Computed values

Crystal, Space group, System, Method, Remark, Result
amorphous Ru72B28 with one added Hf atom, -, "seeded in the largest open-volume sites and relaxed, site-averaged", r²SCAN, this method missed its lab check; a learned potential made the glass; single hops understate the barrier to diffusion, minimum single-hop barrier 1.89 eV
"SiF3CH3(a) → CH3(a) + SiF3(a), Ti5Si3(0001), Si/Ti termination", -, -, r²SCAN+rVV10//rev-vdW-DF2, "the same calculation in rev-vdW-DF2 missed its lab check; run without spin, with rev-vdW-DF2's change with spin added; the program warned about an electronic state", "intrinsic activation energy of the surface step, from the adsorbed reactant 1.02 eV; TS energy vs. gas-phase reactant -0.50 eV"
otherwise clean GaN(10-10), -, "reaction GaCl2* → GaCl* + Cl* (decomposition of an adsorbed fragment; the group's Cl moves to a surface N atom that is two bonds from its site, and its Ga atom bonds to a surface Ga atom that is three or more bonds from its site) at two bonded surface atoms (Ga-H and N-GaCl2), 1.32 nm² cell", HSE06-D3(BJ)//r²SCAN+rVV10, not checked against measurements; the surface rearranged as it relaxed, ΔE_rxn 2.41 eV; reaction energy into the product at the optimal site identified -0.28 eV
ZrSiO4, I41/amd, Mo on Si's site, HSE06, -, distance between Mo and its nearest neighbor O in the +2 charge state 1.73 angstrom; displacement of Mo from the lattice site in charge state +2 0.00 angstrom; distance between Mo and its nearest neighbor O in the +1 charge state 1.78 angstrom; displacement of Mo from the lattice site in charge state +1 0.00 angstrom; distance between Mo and its nearest neighbor O in the 0 charge state 1.84 angstrom; displacement of Mo from the lattice site in charge state 0 0.00 angstrom
(111) face of bare aluminum, -, "ordered monolayer of the alcohol C12H26O (R-OH → RO* + ½ H2, R = dodecyl), coverage 4.15 molecules nm⁻², 2 per surface cell", r²SCAN+rVV10 on rev-vdW-DF2 geometries, not checked against measurements; a thicker slab binds a little more weakly, energy of reaction per attached molecule starting from the unfunctionalised substrate and the gas (negative if downhill) -2.01 eV
gallium sesquioxide, C2/m, "mode I cleavage on (111), isostructural with β-Ga2O3, a > c > b, 104° between a and c, split at a 1.16 Å gap between atomic planes, exposing oxygen on each side", r²SCAN, on a k-mesh that may miss the band edges, theoretical band gap at a rigid opening of 1.4 Å 1.28 eV; theoretical band gap at a rigid opening of 1.9 Å 1.05 eV; theoretical band gap at a rigid opening of 2.6 Å 0.96 eV; theoretical band gap at a rigid opening of 3.6 Å 0.98 eV
Ti(C6H6)(ads) on the mixed Si–Ti termination of C54-TiSi2(131) (unit cell edges a < b < c), -, -, RPBE//rev-vdW-DF2, the same calculation in rev-vdW-DF2 missed its lab check, "E_f [reference phases: Ti(s), CH4(g), H2(g)] 6.00 eV"
CH/Ir(100), -, -, RPBE//rev-vdW-DF2, the same calculation in rev-vdW-DF2 missed its lab check, "E_f (vs. CH4(g), H2(g)) 0.57 eV"
one O atom on free-standing graphene with a divacancy whose 4 rim atoms are replaced by O, -, at its landing spot on the sheet, r²SCAN+rVV10, -, highest harmonic wavenumber of the guest with the sheet frozen 727 cm⁻¹; 2nd highest harmonic vibrational frequency of the guest (sheet fixed) 462 cm⁻¹; 3rd highest harmonic wavenumber of the guest with the sheet frozen 398 cm⁻¹
interstitial H near SiO2 on Si-strained Si0.5Ge0.5(001), -, "1.1 Å into the amorphous SiO2 from interface 2, bonded to 1 O at charge +1, bonded to 1 Si at charge -1, Fermi level at the VBM of Si0.5Ge0.5, against H2 molecules", HSE06, one site in one model; its rebonding leaves an atom further out short of a bond; not checked against measurements, defect formation energy E_f for q = 0 1.17 eV
O vacancy near the a-Al2O3/ZnO(11-20) interface, -, "distance into ZnO from interface 2: 0.6 Å, first coordination shell of 1 Al and 3 Zn", HSE06, one site in one model; one charge is only metastable; this method missed its lab check, "vertical trap level above E_V of ZnO, charge state +1 → +2 1.27 eV; Franck-Condon relaxation energy in charge state +2 after the vertical transition from +1 1.46 eV; mass-weighted structural difference between the equilibrium geometries in charge states +2 and +1 7.2 amu^½ Å"
amorphous In-Zn oxide (In:Zn = 1:1), -, "O atom (of a hydroxyl; neighbours Zn at 2.18 Å (which has 5 O), In at 2.24 Å (5 O), In at 2.25 Å (5 O); H at 0.986 Å; 0.99 Å from the defect) at interstitial H (charge +1; as a hydroxyl; nearest metals Zn at 2.3 Å, Zn at 2.3 Å, Zn at 2.6 Å, In at 2.6 Å and In at 2.8 Å)", LAK with a full core hole on r²SCAN geometries, such values missed their lab check; a learned potential made the glass, "O K-edge absorption onset shift relative to the same atom without the defect 1.82 eV; ΔE_centroid (O K-edge XAS, relative to the same atom without the defect) 1.15 eV"
scandium trialuminide, Pm-3m, "Ge randomly substituted for Al, defect-to-lattice-site ratio 12.0:100, corresponding to 16% of the aluminum positions", GGA-PBEsol, -, "electronic density of states at the Fermi energy, N(E_F) 0.37 states/(eV atom)"
Bi_3 cluster on the clean NiAl(110) surface, -, most stable structure that is 3D or stands on the surface, r²SCAN+rVV10, -, "r_min(Bi-Bi) within the cluster 2.91 angstrom; min. distance to a surface aluminum atom 2.79 angstrom; net Bader charge of the cluster -0.67 e; μ_spin(cluster), Hirshfeld 0.0 μ_B; metal–support adhesion energy of the whole cluster, with the free cluster held in its adsorbed shape (positive if bound) 3.11 eV"
w-aluminium nitride, -, "(Ge_Al + Hf_Al) complex, charge -1, spin 1/2, about Cs symmetry, nucleus: Al with 4 N at 1.88 to 1.90 Å, 5.3 Å from the atom with the most spin, mean of 2 alike", DD-PBE0 on HSE06 geometries, -, ²⁷Al quadrupolar coupling constant 1.55 MHz; site spin magnetisation (Voronoi-cell integration) 0.003 electrons
Cu substituting for Ni at the NiAl(110)/Si-terminated 3C-SiC(111) coincidence interface, -, "1.16 nm² of interface per solute atom, surface cell ratio 10:14, relative rotation 10.9°, residual SiC strain 1.4% / -0.6%", GGA-PBEsol, "the same calculation in r2SCAN missed its lab check; an idealized interface, with no sites tried inside the SiC", "Δ(2γ_int) per solute atom in the Rice-Wang model, solute on the NiAl fracture surface (negative = embrittling) -0.14 eV"
reactant complex of the gas-phase abstraction Ti(N(CH3)2)2Cl2 + Cl → Ti(CH3NCH2)(N(CH3)2)Cl2 + HCl, -, doublet state, PBE0-D3(BJ)//ωB97X-D3(BJ), not checked against measurements, "H_rel (298 K, separated reactants as zero) -165.1 kJ mol⁻¹"
Al3Ti, I4/mmm, "interstitial O next to a vacancy of Ti, D022 structure", r²SCAN, -, defect relaxation volume (256-site supercell) 2.7 Å^3; nearest defect atom–Al distance 1.82 angstrom; offset of the O atom from the centre of the vacant lattice site 1.82 angstrom
"amorphous mixed oxide of indium, gallium and zinc in the atomic proportions 4:1:1", -, "O atom (bonded to 3 In; 3.94 Å from the defect) at interstitial H (charge -1; as H on metal; nearest metals Zn at 1.8 Å, In at 1.8 Å, Zn at 3.2 Å, Ga at 3.4 Å and Ga at 3.7 Å)", LAK on r²SCAN geometries, such values missed their lab check; a learned potential made the glass; usually not the lowest form at this charge; includes a lasting rearrangement of the glass, ¹⁷O quadrupolar coupling constant C_Q 3.70 MHz
reaction chd* → cyclo[CH2CHCHCHCHCH]* + H* on Mo(110) precovered with 2.3 (Cp) per nm², -, "1.75 nm² cell, chd: 1,3-cyclohexadiene", harmonic transition-state theory on optB88-vdW//rev-vdW-DF2, "the same calculation in rev-vdW-DF2 missed its lab check on clean surfaces' barriers; may be too fast, as any rise to the separated fragments isn't counted", base-10 logarithm of the forward reaction rate constant in s⁻¹ at 200 °C 12.2; base-10 logarithm of the forward reaction rate constant in s⁻¹ at 300 °C 12.4; base-10 logarithm of the forward reaction rate constant in s⁻¹ at 400 °C 12.6
"amorphous mixed oxide of indium, gallium and zinc in the atomic proportions 2:1:2", -, "O atom (bonded to 1 In, 1 Ga and 2 Zn at 1.84 to 2.39 Å), no defects, quench #6", HSE06 on r²SCAN geometries, such values missed their lab check; a learned potential made the glass, ¹⁷O quadrupolar coupling constant C_Q 4.34 MHz
amorphous In-Ga-Zn oxide (In:Ga:Zn = 2:1:3), -, "O atom (bonded to 3 In and 2 Zn; to 3 In and 1 Zn without the defect; 3.14 Å from the defect) at an O vacancy (charge +2; the missing O was bonded to 2 In and 2 Zn; nearest metals Zn at 1.8 Å, In at 2.6 Å, Zn at 2.6 Å, In at 2.7 Å and In at 3.4 Å)", HSE06 on r²SCAN geometries, such values missed their lab check; a learned potential made the glass; includes a lasting rearrangement of the glass, ¹⁷O quadrupolar coupling constant C_Q -1.80 MHz
"amorphous mixed oxide of indium, gallium and zinc in the atomic proportions 2:3:1", -, "11 O atoms (those within 4 Å of the defect) at interstitial H (charge -1; as H on metal; nearest metals In at 1.8 Å, In at 2.1 Å, Ga at 2.7 Å, Ga at 2.8 Å and In at 3.2 Å)", r²SCAN, "not checked against measurements; a learned potential made the glass; the structure isn't a minimum in HSE06; usually not the lowest form at this charge; includes a lasting rearrangement of the glass; without the cell's charged background, about 0.2 eV higher per unit of positive charge", "mean O 1s ΔBE (initial state, same atoms, defective minus defect-free) -0.02 eV"
tungsten hemicarbide, P-31m, "N_i, N on the C site with the host atom pushed off it, p(NH3) = p(H2) = 1 bar, assuming no compound formation", RPBE on rescaled r²SCAN geometries, "not checked against measurements; the lowest interstitial has a host atom off its site, which may take a high barrier to reach; in the undisturbed crystal it would dissolve less, bind to vacancies more strongly and perhaps move faster", "log₁₀ c_eq (dissolved N atoms per host atom, T = 100 °C) -25.0; log₁₀ c_eq (dissolved N atoms per host atom, T = 400 °C) -13.2; log₁₀ c_eq (dissolved N atoms per host atom, T = 800 °C) -7.6"